Simulation summary

1. CaSn4Se5 (Immm, no. 71), neutral missing Sn atom (site 2 of 2), 30-atom cell, from the pure elements: PBEsol ΔEf 0.97 eV